Calculations on Al2S3 (space group R-3c) with r2SCAN yield a ΔEf of -1.21 eV atom⁻¹. Measurements on Al2S3 (P61) find a formation enthalpy of -172.9 kcal/mol (298 K, combustion microbomb calorimetry).

Calculations on monoclinic RbCd₃V₃O₁₁ (space group P2₁/c) with r2SCAN yield a ΔEf of -2.19 eV atom⁻¹.

With r2SCAN, we obtain for Li3MgPdAu3 (space group R-3m) a ΔEf of -0.54 eV atom⁻¹.

Calculations on tetragonal HfSiSe (space group P4/nmm) with r2SCAN+rVV10 yield a ΔEf of -1.13 eV atom⁻¹.

With r2SCAN, we obtain for tetragonal TaRu (space group P4/mmm) a ΔEf of -0.35 eV atom⁻¹.

Calculations on Nd2Ti2O7 (space group I-42d) with r2SCAN yield a ΔEf of -3.55 eV atom⁻¹.

Calculations on orthorhombic Na₃Dy(BO₃)₂ (space group P2₁2₁2₁) with r2SCAN yield a ΔEf of -2.70 eV atom⁻¹.

Calculations on perovskite CaHfS₃ with r2SCAN+rVV10 yield a ΔEf of -2.05 eV atom⁻¹.

Calculations on trigonal Li₂PbS₂ (space group P-3m1) with r2SCAN+rVV10 yield a ΔEf of -1.14 eV atom⁻¹.

With r2SCAN, we obtain for KCuP (space group P63/mmc) a ΔEf of -0.33 eV atom⁻¹.

Calculations on orthorhombic OsSeS (space group Pmn2₁) with r2SCAN yield a ΔEf of -0.34 eV atom⁻¹.

With r2SCAN, we obtain for Ca2Pt2Hg (space group Immm) a ΔEf of -0.89 eV atom⁻¹.